First-principles data

3-hexyne adsorbed on bare Cu(111) (molecularly adsorbed at 0.67 per nm²) was studied in r2SCAN+rVV10, where its net Bader charge on the adsorbate equals -0.61 e and its work function change on adsorption equals -0.62 eV. Within HSE06, GaAs(001)/In₀.₅Ga₀.₅P heterostructure with In₀.₅Ga₀.₅P pseudomorphic to GaAs (interface (1)) (remark: the alloy is an ordered stand-in; this method missed its lab check) is found to have a valence band offset (VBM of GaAs less that of In0.5Ga0.5P) of 0.36 eV. Within HSE06 on r2SCAN+rVV10 geometries, a vacuum-separated ZrO₂ (100) slab containing 6 cation planes and constructed from the antipolar orthorhombic structure (space group Pbca) (indices for (a, b, c) = (10.1, 5.3, 5.1) Å, 1 HF(ads) per 27 Å² on each side) (remark: not checked against measurements; sensitive to the arrangement of H; the k-mesh can miss a band edge) is found to have an electron affinity (from the bulk band edge, mean of both faces) of 3.66 eV. The reaction MoF6 → MoF5* + F* at a full inhibitor layer of 3-hexyne (bound by hexyne → C6H9* + ½ H2; 3.4 per nm²) on clean W(110) (lateral cell area: 1.48 nm²) was studied in optB88-vdW//r2SCAN+rVV10 (remark: not checked against measurements; a product has no bond to the surface, and might desorb), where its reaction energy (from the separated reactants to the adsorbed products) equals -1.29 eV. Within ωB97M-V//ωB97X-D3(BJ), the gas-phase dissociative ionization e⁻ + Fe(CO)4(CNMe) → Fe(CO)4 + CNMe⁺ + 2 e⁻ (CNMe: methyl isocyanide) (remark: the double hybrid and the other functionals disagree; a ground state's spin is unsure) is found to have a thermochemical threshold energy at 0 K of 13.01 eV. MoO₂F on the (110) surface of molybdenum precovered with 10.7 oxygen atoms per nm² (simulation cell of 1.12 nm² in the surface plane) was studied in RPBE//rev-vdW-DF2 (remark: the same calculation in rev-vdW-DF2 missed its lab check on clean surfaces; the layer rearranges into a higher form than its reference, and a lower one may exist; the layer has a lower arrangement that the search missed), where its adsorption energy (negative if bound) equals -2.43 eV and its change in adsorption energy from the clean surface (positive if weaker) equals 1.39 eV. a short-circuited metal-ferroelectric-metal capacitor with (001)-oriented Pca21 Hf₀.₅Zr₀.₅O₂ and RuAl(110) electrodes (ferroelectric: ordered alloy, 8 cation layers, single domain, electrodes: CsCl-type RuAl strained to the ferroelectric, interfaces: abrupt, polarization reference: cubic fluorite) was studied in TASK on r2SCAN+rVV10 geometries (remark: the same calculation in HSE06 missed its lab check), where its electron barrier (interface that the polarization points away from) equals 2.05 eV, its electron barrier (interface that the polarization points toward) equals 1.92 eV, its hole barrier (interface that the polarization points away from) equals 3.30 eV and its hole barrier (interface that the polarization points toward) equals 3.43 eV. La in place of Zr paired with a vacancy of O at the 180° domain wall on (010) in polar orthorhombic (Pca21) ZrO2 (with the tetragonal pattern reversed and the polar layers in register, which is locally Pbca, charge +1, defect at (0, 0, 0) and (-0.25, -0.25, 0.25) of the non-polar parent's cell, 3-fold O site, one defect per 54 Å² of wall) was studied in r2SCAN+rVV10 (remark: the defect changes its form as the wall passes), where its shortest bond of La (in its preferred domain) equals 2.27 Å and its Bader charge of La (in its preferred domain) equals 2.12 e. Al(OMe)3 adsorbed on hydroxylated α-Al2O3(0001), with 15.3 bridging OH per nm² (molecularly adsorbed at 0.73 per nm²) was studied in RPBE-D3//r2SCAN+rVV10 (remark: not checked against measurements; counts from the monomer, though the vapour can be largely dimers), where its adsorption energy (negative if bound) equals -2.41 eV. sigma-AlTa₂ was studied in rev-vdW-DF2, where its energy of formation equals -0.24 eV per atom. Experimentally, it has a formation enthalpy of -34.2 kJ/mol (298 K, Knudsen effusion mass spectrometry). B interstitial inside the layer of free-standing monolayer 2H-MoS₂ was studied in r2SCAN+rVV10 + spin-orbit coupling (remark: the same atoms are lower as another defect; such values missed their lab check), where its transition level above valence band (+1/0) equals 0.91 eV, its transition level below conduction band (+1/0) equals 0.82 eV, its transition level relative to the vacuum level (+1/0) equals -5.21 eV, its transition level above valence band (0/-1) equals 1.58 eV, its transition level below conduction band (0/-1) equals 0.15 eV and its transition level relative to the vacuum level (0/-1) equals -4.54 eV. Within HSE06, Os on Hf's site in monoclinic HfO2 in P21/c (net spin 1 μB at charge -3 and 0 μB at charge -4, in a metastable form at charge -3) (remark: one charge is never the lowest (negative U); such values missed their lab check) is found to have a relaxation energy (charge -3, from the geometry of charge -4) of 0.94 eV, a Huang Rhys factor (charge -3, from the geometry of charge -4) of 24, an effective phonon energy (charge -3, along the -3/-4 configuration coordinate) of 32 meV, a relaxation energy (charge -4, from the geometry of charge -3) of 0.94 eV, a Huang Rhys factor (charge -4, from the geometry of charge -3) of 23 and an effective phonon energy (charge -4, along the -3/-4 configuration coordinate) of 33 meV.